DFT results

ZrHfO4 [Pc, #7], Mg-Sc pair (Mg(Hf)–Sc(Hf)), alloy in an ordered configuration / HSE06 (remark: the host may rearrange around Mg_Hf–Sc_Hf(0); the host may rearrange around Mg_Hf(+1); a lower state of Mg_Hf(+1) may be missing) / association energy (positive means attraction) for (Mg(Hf)-Sc(Hf))[0] from Mg(Hf)[+] + Sc(Hf)[-] 1.10 eV
monoclinic HfO2, Sr-F pair (Sr(Hf)–F(i)) / r2SCAN (remark: Sr_Hf–F_i can rearrange into a lower defect; F_i can rearrange into a lower defect) / association energy (positive means attraction) for (Sr(Hf)-F(i))[3-] from Sr(Hf)[2-] + F(i)[-] 0.39 eV
A-type La2O3, H-O pair (H(i)–O(i)) / HSE06 / association energy (positive means attraction) for EF at midgap 0.90 eV / association energy (positive means attraction) for neutral pair from neutral constituents 2.61 eV
3C-SiC [F-43m], Al on Si's site next to B on Si's site / r2SCAN / association energy (positive means attraction) for (Al(Si)-B(Si))[2-] from Al(Si)[-] + B(Si)[-] -0.48 eV